Calculations on Sc2ZnAl3 [Fmmm] with r2SCAN yield a net magnetization of 0.00 μ_B/atom.
With the learned potential PET-MAD, at its own relaxed structure and not DFT's, we obtain for IrAsS5 [Pc] a V0 (MLIP-relaxed structure) of 21.50 Å³ per atom, a formation energy from a machine learning potential at its own optimized geometries of -0.147 eV/atom and a machine-learned force field energy above the hull of competing phases at MLFF-optimised geometries of 152 meV atom⁻¹.